Calculated properties

formula & case & theory & remark & Ni 2p3/2 binding energy (referenced to the Fermi level, calibrated to one measured line) [eV] \\
\hline
clean (010)-oriented NiSi surface (Pnma convention, b shorter than a and c) & surface Ni atom (bonded to 4 Si, and to C of the adsorbate; level with the adsorbate-free surface's top heavy atom) beside reacted EtCOOH (split into C3H5O (on Ni and Si) and OH (on Si)), surface concentration Γ = 0.89 nm⁻² & PBEsol ΔSCF on r2SCAN+rVV10 geometries & its lab check passed, but had no case like this; the thin slab distorts; the surface is metastable, as it has a lower form; its calibration, in a metal, may not carry over; other products may be lower & 852.95 \\